{"formula": "regular O atom near the a-HfO₂/a-InGaZn₄O₇ interface", "case": "2.0 Å into the amorphous InGaZn4O7 from interface 2, total charge +1, reaction: O-H → H on another O, sought towards the channel's middle", "xc": "HISS + transition-state theory with a kT/h prefactor", "remark": "one path at one site in one model; not checked against measurements", "decadic logarithm of the ZPVE-corrected rate constant of the reverse reaction in s⁻¹ at 125 °C": -1.0, "decadic logarithm of the ZPVE-corrected rate constant of the reverse reaction in s⁻¹ at 400 °C": 4.9}
{"formula": "gas-phase dissociative ionization e⁻ + MoMe2 → MoMe⁺ + CH3 + 2 e⁻", "xc": "PBE0-D3(BJ)//ωB97X-D3(BJ)", "remark": "not checked against measurements", "reaction threshold energy from thermochemistry at 0 K [eV]": 9.63}